crystal, space group, case, functional, remark, "maximum saddle-point energy along the path, referenced to the guest atom on a substitutional site [eV]"
Ta, P42/mnm, Cr migration by the interstitial mechanism, PBEsol on r²SCAN geometries, the same calculation in r2SCAN missed its lab check, 3.57
Zr, P63/mmc, Mn migration by the interstitial mechanism, PBEsol on r²SCAN geometries, the same calculation in r2SCAN missed its lab check, 0.66